Computed values

The band of the O-H stretch of weakly hydrogen-bonded OH bonded to Si (the higher in wavenumber of 2 such; 2 modes per cell) at the reacting site before the step O-SiMe3* + Si2Cl6 → O-Si(SiCl3)Cl2* + SiMe3Cl (earlier: SiMe3(NMe2) binds at O-H and loses NMe2 as HNMe2; SiCl3 = trichlorosilyl) on α-cristobalite SiO2(101) with 4.9 single silanols per nm² (1.6 nm² cell) was studied in r2SCAN+rVV10 (remark: such values missed their lab check in r2SCAN+rVV10; rough for a hydrogen-bonded group), where its anharmonicity-corrected wavenumber (Morse model) equals 3557 cm^-1.